monoclinic V₃MnO₈ [C2], neutral O vacancy (site 1 of 4), supercell of 24 atoms by BEEF-vdW (remark: not the ground state) => density of states N(E) averaged over approximately EF ± 0.4 eV 0.347 states/eV per atom, electron spin polarization in an energy window around EF 29.76 %, net spin magnetization integrated over the cell 12 Bohr magnetons, largest local magnetic moment (spin contribution) 4.185 Bohr magnetons
rhombohedral Pd₃AuSb₈ [R-3], Pb substitutional on Sb (next to 1 Au, 2 Pd and 1 Sb), substituted fraction x = 1/16 by DFT (PBEsol) => density of states N(E) averaged over approximately EF ± 0.4 eV 0.361 states/eV per atom
orthorhombic Ta₅B₂Si [Fmmm] by MS1 => density of states N(E) averaged over approximately EF ± 0.4 eV 0.331 states/eV per atom
hexagonal TiCu₃Al₂ [P6₃/mmc], neutral Al antisite on the Cu site (11-fold site), supercell of 48 atoms by HISS => density of states N(E) averaged over approximately EF ± 0.4 eV 0.338 states/eV per atom
triclinic Ta₃Mo [P-1] by r2SCAN meta-GGA => density of states N(E) averaged over approximately EF ± 0.4 eV 0.993 states/eV per atom
rhombohedral FeCo₂Ni [R3m] by r2SCAN meta-GGA => density of states N(E) averaged over approximately EF ± 0.4 eV 0.806 states/eV per atom, electron spin polarization in an energy window around EF -68.17 %, largest local magnetic moment (spin contribution) 2.773 Bohr magnetons
cubic MgCu₆O₈ [Fm-3m], neutral O interstitial, supercell of 30 atoms by DFT (PBEsol) => density of states N(E) averaged over approximately EF ± 0.4 eV 0.513 states/eV per atom
trigonal Pt₂In₃ [P-3m1], Sn substitutional on In (11-fold site), substituted fraction x = 1/18 by r2SCAN meta-GGA => density of states N(E) averaged over approximately EF ± 0.4 eV 0.241 states/eV per atom
tetragonal YHfGe [P4/nmm], Zr substitutional on Hf, substituted fraction x = 1/8 by DFT (PBEsol) => density of states N(E) averaged over approximately EF ± 0.4 eV 0.810 states/eV per atom
Ti3IrO [I4/mcm], neutral Ti vacancy (14-fold site), 30-atom cell by DFT (PBEsol) => density of states N(E) averaged over approximately EF ± 0.4 eV 0.760 states/eV per atom
tetragonal RuRhPt₂Al₄ [P4mm] by optB88-vdW => density of states N(E) averaged over approximately EF ± 0.4 eV 0.290 states/eV per atom
monoclinic Mg₃Zn₈Ga [Cm], neutral B interstitial defect, supercell of 36 atoms by DFT (PBEsol) => density of states N(E) averaged over approximately EF ± 0.4 eV 0.281 states/eV per atom
corundum-type Ti₂O₃, Si substitutional on O, substituted fraction x = 1/24 by HSE06 hybrid DFT => density of states N(E) averaged over approximately EF ± 0.4 eV 0.038 states/eV per atom
monoclinic TiW₃O₈ [P2] by OFR2 => density of states N(E) averaged over approximately EF ± 0.4 eV 0.431 states/eV per atom
trigonal SrYPt₂P₂ [P-3m1], neutral B interstitial defect, supercell of 24 atoms by DFT (PBEsol) => density of states N(E) averaged over approximately EF ± 0.4 eV 0.355 states/eV per atom
orthorhombic Ag₅Al [Cmmm], neutral Ag vacancy (site 1 of 3), supercell of 36 atoms by AM05 (remark: doubtful) => density of states N(E) averaged over approximately EF ± 0.4 eV 0.305 states/eV per atom